CaGaAlTe$_4$ (space group P4/nbm, no. 125) | DFT (r2SCAN) | calculated smallest valence-to-conduction band gap at the same k-point 1.220 eV
anatase HfO$_2$, uniaxially strained by +2% along [001] | hybrid DFT (HSE06) | calculated smallest valence-to-conduction band gap at the same k-point 6.461 eV [observed: unstrained HfO2 (phase not stated): smallest direct gap 5.9 eV]